ZnMnSiO5 in P-1; r²SCAN (remark: not the ground state); largest spin moment on one atom: 2.641 μB
BiInSb2Te6 in P1; rVV10; density of states within about 0.4 eV of the Fermi level: 0.215 states/eV per atom